DFT results

Calculations on CGaHfSc<sub>2</sub> (P4/mmm) with LDA yield an electronic DOS in a window of about ±0.2 eV centered on the Fermi energy of 0.374 states/eV per atom.
Calculations on C<sub>3</sub>Ta<sub>2</sub>Ti (Immm) with TM yield an electronic DOS in a window of about ±0.2 eV centered on the Fermi energy of 0.298 states/eV per atom.
With optB86b-vdW, we obtain for Si3C (C2/m) (+1.5% biaxial strain in the (001) plane) an electronic DOS in a window of about ±0.2 eV centered on the Fermi energy of 0.268 states/eV per atom.
With rVV10, we obtain for Ca<sub>2</sub>SnZn (P4/mmm) an electronic DOS in a window of about ±0.2 eV centered on the Fermi energy of 0.392 states/eV per atom and an avg. Fermi velocity v<sub>F</sub> of 6.849 10⁵ m/s.
Calculations on CuInPt<sub>2</sub> (Fm-3m) with LDA (VWN) yield an electronic DOS in a window of about ±0.2 eV centered on the Fermi energy of 0.454 states/eV per atom and an avg. Fermi velocity v<sub>F</sub> of 7.237 10⁵ m/s.
Calculations on W2GeSi3 (Cm) with r²SCAN+SOC yield an electronic DOS in a window of about ±0.2 eV centered on the Fermi energy of 0.082 states/eV per atom.
Calculations on Ga<sub>5</sub>Nb<sub>2</sub>Zn (Cmmm) (in the Hf<sub>2</sub>ZnGa<sub>5</sub> lattice) with HSE06 yield an electronic DOS in a window of about ±0.2 eV centered on the Fermi energy of 0.258 states/eV per atom.
Calculations on Al<sub>2</sub>Bi<sub>3</sub>In<sub>2</sub>P (R3m) with r²SCAN+D3(BJ) yield an electronic DOS in a window of about ±0.2 eV centered on the Fermi energy of 0.082 states/eV per atom.